| formula | space group | functional | remark | result |
|---|---|---|---|---|
| rhombohedral Hg1 Mn2 Ni1 O6 | R-3 | r²SCAN+U | the magnetic order is undecided | energy of the lowest non-ferromagnetic order relative to the ferromagnetic state -36 meV per magnetic atom |
| trigonal B2 N3 Ti4 (01-13) | P-3m1 | r²SCAN | - | surface energy σ 1.8 J/m² |